DFT results

gaseous Nb(OH), name: hydroxoniobium by ωB97M-V//ωB97X-D3(BJ) -> Nb 5s character of the orbital vacated on vertical ionization 49 %, Nb 4d character of the orbital vacated on vertical ionization 38 %, ionized-orbital character not attributable to occupied free-atom shells (vertical ionization) 8 %, rms radius of the orbital vacated by ionization without geometry relaxation 1.7 angstrom